DFT results

Calculations on CuWS4 (No. 13) (at 4 GPa) with WC yield a density of electronic states g(E) within roughly 0.4 eV on either side of the Fermi level of 0.490 states/eV per atom. Calculations on NiGe2P3 (No. 8) with DFT (PBEsol) yield a density of electronic states g(E) within roughly 0.4 eV on either side of the Fermi level of 0.275 states/eV per atom.